DFT results

HfF₄(100) plus one HfF₄ unit, ligand transfer F* + HCl → Cl* + HF, which hands Cl to the added Hf atom (originally bonded to 6 F), 1.52 nm² supercell / HSE06-D3(BJ)//r²SCAN+rVV10 (remark: r2SCAN+rVV10 missed its lab check on barriers; a more strongly bound state lies off this path) / overall activation barrier including product desorption (maximum energy increase from any state to a subsequent one): 0.75 eV
hydroxylated monoclinic HfO₂(1̄11) with 2.3 terminal and 2.3 bridging OH/nm², reaction O-H* + Cu(acac)2 → O-Cu(acac)* + Hacac (first ligand exchange), 1.31 nm² supercell / RPBE//r²SCAN+rVV10 (remark: r2SCAN+rVV10 missed its lab check on barriers; a higher saddle may lie on the way; a lower path may exist) / effective energy barrier including the desorption step (largest climb from any state to any later state): 1.74 eV
Ge(111), with one H on each top Ge atom, etch step (*Ge)SiH2Cl + H(g) → *Ge• + SiH3Cl(g) (H• breaking the last Si-Ge back bond, from the Si side), 1.25 nm² cell / HSE06-D3(BJ)//r²SCAN+rVV10 with a ωB97M-V cluster correction (remark: r2SCAN+rVV10 missed its lab check on barriers; no saddle was found; semilocal DFT tends to lower or remove radicals' barriers) / overall activation barrier including product desorption (maximum energy increase from any state to a subsequent one): 0.34 eV
hydroxyl-terminated α-Al₂O₃(0001), 15.3 bridging OH per nm², reaction O-H* + O-Zr(NMe2)3* → (O)2Zr(NMe2)2* + HNMe2 (later ligand exchange; following O-H* + Zr(NMe2)4 → O-Zr(NMe2)3* + HNMe2; the grafted Zr is bonded to one O and two OH of the surface), 1.37 nm² supercell / HSE06-D3(BJ)//r²SCAN+rVV10 (remark: r2SCAN+rVV10 missed its lab check on barriers; the path ends above the lowest product, and the step's own rise may be far lower) / effective energy barrier including the desorption step (largest climb from any state to any later state): 0.77 eV
H-covered 4H-SiC(0001) with one adatom bound to each topmost Si, etch step (*C)3Si• + F2(g) → (*C)3SiF + F(g) (the dangling bond taking F from F2), cell area 0.98 nm² / RPBE//r²SCAN+rVV10 (remark: r2SCAN+rVV10 missed its lab check on barriers; no saddle was found; on the hexagonally stacked one of this polytype's two terraces; other bonds change too; semilocal DFT tends to lower or remove radicals' barriers) / overall Ea (max. rise from any state to a later one, incl. desorption): 2.26 eV
wurtzite ZnO(101̄0) surface, hydroxylated to 3.0 terminal OH nm⁻² and 3.0 bridging OH nm⁻², with 3.0 H₂O nm⁻², reaction O-H* + SiH2(NEt2)2 → O-SiH2(NEt2)* + HNEt2 (first ligand exchange), 1.34 nm² supercell / HSE06-D3(BJ)//r²SCAN+rVV10 (remark: r2SCAN+rVV10 missed its lab check on barriers; a higher saddle may lie on the way; a lower path may exist; the path ends above the lowest product, and the step's own rise may be far lower) / effective energy barrier including the desorption step (largest climb from any state to any later state): 1.03 eV
SiO₂(101) (α-cristobalite, 4.9 single silanols/nm²), reaction O-H* + La(iPrCp)3 → O-La(iPrCp)2* + iPrCpH (first ligand exchange), cell area 1.63 nm² / r²SCAN+rVV10 (remark: this method missed its lab check on barriers; the path ends above the lowest product, and the step's own rise may be far lower) / overall Ea (max. rise from any state to a later state, incl. desorption): 1.39 eV
OH-terminated amorphous InGaZnO₄ (6.9 OH/nm²), reaction O-H* + Ta(NMe2)5 → O-Ta(NMe2)4* + HNMe2 (first ligand exchange), 1.16 nm² supercell / rev-vdW-DF2//r²SCAN+rVV10 (remark: r2SCAN+rVV10 missed its lab check on barriers; a barrierless path may exist; one patch of a glass that a learned potential made; other bonds change too; the saddle may be that of another motion) / effective energy barrier including the desorption step (largest climb from any state to any later state): 0.44 eV
O in-diffusion at Si/Ti-terminated TiSi(210), axes b < c < a, the most weakly bound atom of an adsorbed layer of 5.1 O atoms/nm² (5 per cell), with the others left on the surface, from its most stable site on the surface to that up to 2.15 Å deep / r²SCAN+rVV10 on rescaled rev-vdW-DF2 geometries (remark: not checked against measurements; the saddle leads to a state with a displaced host atom) / overall barrier height excluding zero-point energy: 1.94 eV
outward O diffusion step at the NiSi(010) surface terminated by Ni and Si, axis convention b < a < c, θ(O) = 1.7 nm⁻², hop from the preferred site 0–2.15 Å deep to the preferred adsorption site / RPBE on rescaled rev-vdW-DF2 geometries (remark: not checked against measurements; a whole plane shifted sideways, so it may depend on the slab's size; a lower route may have been missed) / overall barrier height excluding zero-point energy: 0.57 eV
hydroxylated bixbyite In2O3(111), with 3.4 bridging OH per nm², etch step *In + *OH + HCl(g) + H2O(g) → *In-Cl + H2O(g) + H2O(g) (HCl turning OH into H2O, with H2O as the proton's relay), 1.78 nm² cell / r²SCAN+rVV10 (remark: not checked against measurements; a higher saddle may lie on the way; includes a rearrangement after desorption; no saddle was found; the barrier from the intact adsorbed state is unknown) / overall Ea (max. rise from any state to a later one, incl. desorption): 1.61 eV
near-surface outward diffusion of atomic F in the Si-terminated Mo₃Si(110) slab, least tightly bound of 7 adsorbed F per cell (10.3 per nm²), returning to its most stable surface site from its most stable site up to 2.15 Å below, with the others kept on the surface / rev-vdW-DF2 (remark: not checked against measurements; the saddle leads to a state with another adatom moved) / overall barrier height excluding zero-point energy: 0.23 eV / ZPE correction to the activation energy: -0.03 eV / attempt frequency at 300 °C: 7.5e+12 s⁻¹
F in-diffusion at Si/Ti-terminated Ti₅Si₃(0001), 2.1 F atoms/nm², from the lowest-energy site within 2.15 Å below the surface to the lowest-energy site at a depth of 2.15–4.3 Å / rev-vdW-DF2 (remark: not checked against measurements; not fully relaxed) / overall barrier height excluding zero-point energy: 1.71 eV / ZPE correction to the activation energy: 0 eV / attempt frequency at 300 °C: 3.1e+12 s⁻¹
GaN(0001) with a 3:1 OH:H₂O termination of the top-layer Ga atoms, reaction O-H* + Ti(NMe2)4 → O-Ti(NMe2)3* + HNMe2 (first ligand exchange), 1.05 nm² supercell / r²SCAN+rVV10 (remark: this method missed its lab check on barriers; a higher saddle may lie on the way; includes a rearrangement after desorption; other bonds change too; the polar slab has an unscreened field; the saddle covers only a later part of the step; the saddle may be that of another motion) / effective energy barrier including the desorption step (largest climb from any state to any later state): 0.03 eV
sulfur ingress at the (100) face of rhodium, 1.7 S atoms/nm², from the most stable surface site to the most stable site 2.15–4.3 Å below the surface / r²SCAN+rVV10 on rescaled rev-vdW-DF2 geometries (remark: not checked against measurements; the saddle leads to a state with a displaced host atom) / overall barrier height excluding zero-point energy: 5.04 eV
H migration toward the surface in the N-terminated ε-phase TaN(101̄1) slab, 8 H adatoms per cell (9.5 per nm²), the least tightly bound one going from its lowest-energy absorbed state 2.15–4.3 Å deep to the lowest-energy one up to 2.15 Å deep, the rest staying on the surface / rev-vdW-DF2 (remark: not checked against measurements) / overall barrier height excluding zero-point energy: 2.15 eV / ZPE correction to the activation energy: -0.04 eV / attempt frequency at 300 °C: 1.2e+13 s⁻¹
H-saturated Si(001)-(2×1) surface, reaction GeH3(g) + H* → GeH4(g) (abstraction by a radical) at a surface Ge atom next to Ge, cell area 2.36 nm² / rev-vdW-DF2//r²SCAN+rVV10 (remark: r2SCAN+rVV10 missed its lab check on barriers; no saddle was found) / overall Ea (max. rise from any state to a later state, incl. desorption): 0.21 eV
LiF(100) facet, ligand transfer F* + SiHCl(CH3)2 → Cl* + SiHF(CH3)2, which hands Cl to a top Li atom (originally bonded to 5 F), 1.18 nm² supercell / r²SCAN+rVV10 (remark: this method missed its lab check on barriers; the product has a lower form; the saddle covers only part of the step) / overall activation barrier including product desorption (maximum energy increase from any state to a subsequent one): 1.97 eV
sulfur ingress at the (110) face of niobium, 1.6 S/nm², most stable surface site → most stable subsurface site within the top 2.15 Å / RPBE on rescaled rev-vdW-DF2 geometries (remark: not checked against measurements) / overall barrier height excluding zero-point energy: 2.76 eV
inward migration of F at Al-terminated γ-TiAl(110), indices of the four-atom cell, the most weakly bound atom of an adsorbed layer of 10.2 F atoms/nm² (7 per cell), with the others left on the surface, from its most stable site on the surface to that up to 2.15 Å deep / BEEF-vdW on rescaled rev-vdW-DF2 geometries (remark: not checked against measurements; a lower route may have been missed) / overall barrier height excluding zero-point energy: 2.54 eV
inward diffusion of N at the Si-terminated ZrSi2(021) surface, axes c < a < b, the most weakly bound atom of an adsorbed layer of 9.8 N atoms/nm² (6 per cell), with the others left on the surface, from its most stable site on the surface to that up to 2.58 Å deep / RPBE on rescaled rev-vdW-DF2 geometries (remark: not checked against measurements; the layer reconstructs the surface, and other reconstructions may be lower) / overall barrier height excluding zero-point energy: 0.51 eV
α-AlF3(01-12) at its fivefold site, ligand transfer F* + TiCl4 → Cl* + TiFCl3, which hands Cl to a top Al atom (originally bonded to 5 F; already with 1 Cl in place of as many F), 1.92 nm² cell / r²SCAN+rVV10 (remark: this method missed its lab check on barriers; a higher saddle may lie on the way; no saddle was found; other bonds change too; the barrier may be largely the molecule's release from another site; the ligand ends on another atom) / overall activation barrier including product desorption (maximum energy increase from any state to a subsequent one): 1.77 eV
MgF₂(110) facet, ligand transfer F* + B(CH3)3 → CH3* + BF(CH3)2, which hands CH3 to a top Mg atom (originally bonded to 5 F), 1.58 nm² supercell / RPBE//r²SCAN+rVV10 (remark: r2SCAN+rVV10 missed its lab check on barriers; a lower path may exist; the product has a lower form) / overall activation barrier including product desorption (maximum energy increase from any state to a subsequent one): 2.41 eV
outward diffusion of F at the Si-terminated C49-TiSi2(021) surface, axes a < c < b, 1.2 F atoms/nm², from its most stable site up to 2.37 Å deep to that on the surface / BEEF-vdW on rescaled rev-vdW-DF2 geometries (remark: not checked against measurements; the real surface would probably be partly covered by its own adatoms; a host atom moved far off its site; metastable, as a structure with a displaced host atom lies lower) / overall barrier height excluding zero-point energy: 0.27 eV
H in-diffusion at the ferromagnetic Ni(111) surface, initial state: most stable subsurface site down to 2.15 Å, final state: most stable site 2.15–4.3 Å deep, moving atom: the most weakly adsorbed of 7 H per cell (14.7 nm⁻²), others remain adsorbed / BEEF-vdW on rescaled rev-vdW-DF2 geometries (remark: not checked against measurements) / overall barrier height excluding zero-point energy: 0.51 eV
amorphous Ta2O5 with 4.7 OH per nm², reaction O-H* + Hf(NEtMe)4 → O-Hf(NEtMe)3* + HNEtMe (first ligand exchange), 1.27 nm² cell / RPBE//r²SCAN+rVV10 (remark: r2SCAN+rVV10 missed its lab check on barriers; no saddle was found; one patch of a glass that a learned potential made) / overall Ea (max. rise from any state to a later state, incl. desorption): 0.18 eV
fluorinated (1̄11) facet of m-ZrO₂ carrying 18.0 F per square nanometre, ligand transfer F* + SiCl4 → Cl* + SiFCl3, which hands Cl to a top Zr atom (originally bonded to 5 F and 3 O; already with 1 Cl in place of as many F), 1.33 nm² supercell / ωB97M-V//r²SCAN+rVV10 (remark: r2SCAN+rVV10 missed its lab check on barriers; a higher saddle may lie on the way; the product has a lower form; the starting surface has a lower form; the surface is metastable, as it has a lower form) / overall activation barrier including product desorption (maximum energy increase from any state to a subsequent one): 1.69 eV
N out-diffusion at the ferromagnetic Co(0001) surface, least tightly bound of 2 adsorbed N per cell (4.2 per nm²), returning to its most stable surface site from its most stable site up to 2.15 Å below, with the others kept on the surface / BEEF-vdW on rescaled rev-vdW-DF2 geometries (remark: not checked against measurements; a lower route may have been missed) / overall barrier height excluding zero-point energy: 0.47 eV
δ-ZnCl₂(100) surface, ligand transfer Cl* + Hacac → acac* + HCl, which hands acac to a top Zn atom (originally bonded to 4 Cl), 1.82 nm² supercell / HSE06-D3(BJ)//r²SCAN+rVV10 (remark: r2SCAN+rVV10 missed its lab check on barriers; a lower path may exist; the product has a lower form) / overall activation barrier including product desorption (maximum energy increase from any state to a subsequent one): 1.62 eV
hydrogen ingress at the (100) face of molybdenum, 1.3 H/nm², most stable surface site → most stable subsurface site within the top 2.15 Å / BEEF-vdW on rescaled rev-vdW-DF2 geometries (remark: the same calculation in rev-vdW-DF2 missed its lab check) / overall barrier height excluding zero-point energy: 1.37 eV
six-coordinated surface site of ScF₃(100), ligand transfer F* + Hacac → acac* + HF, which hands acac to a top Sc atom (originally bonded to 6 F), 1.62 nm² supercell / ωB97M-V//r²SCAN+rVV10 (remark: r2SCAN+rVV10 missed its lab check on barriers; a higher saddle may lie on the way; a lower path may exist; a more strongly bound state lies off this path; the barrier may be largely the molecule's release from another site; the saddle covers only part of the step) / overall activation barrier including product desorption (maximum energy increase from any state to a subsequent one): 0.96 eV
N in-diffusion at Al/Ru-terminated RuAl(110), 1.3 N atoms/nm², from the lowest-energy site within 2.15 Å below the surface to the lowest-energy site at a depth of 2.15–4.3 Å / r²SCAN+rVV10 on rescaled rev-vdW-DF2 geometries (remark: not checked against measurements; the slab may have a lower magnetic state) / overall barrier height excluding zero-point energy: 1.54 eV